DFT results

harmonic transition-state theory on optB88-vdW//rev-vdW-DF2 run on reaction AlH3(N(CH3)3)* → AlH3* + N(CH3)3* on Rh(111) precovered with 1.9 acac per nm², 1.57 nm² cell, acac: acetylacetonate (remark: the same calculation in rev-vdW-DF2 missed its lab check on clean surfaces' barriers; the barrier may be too high, as the path starts above the reactants' lowest state; only an estimate, as no saddle converged; may be too fast, as any rise to the separated fragments isn't counted) finished: log10 of the reaction probability per collision from the gas (300 °C, if the layer doesn't block it) = 0.0
harmonic transition-state theory on rev-vdW-DF2 run on the reaction Ru(cymene)(chd)* → Ru(cyclo[C(C(CH3)2)CHCHC(CH3)CHCH])(chd)* + H* on Ru(0001) precovered with 5.7 CO per nm², 1.59 nm² cell, chd: 1,3-cyclohexadiene, cymene: p-cymene (remark: this method missed its lab check on clean surfaces' barriers; any barrier to entering the layer is left out; may be too fast, as any rise to the separated fragments isn't counted) finished: log10 of the reaction probability per collision from the gas (300 °C, if the layer doesn't block it) = 0.0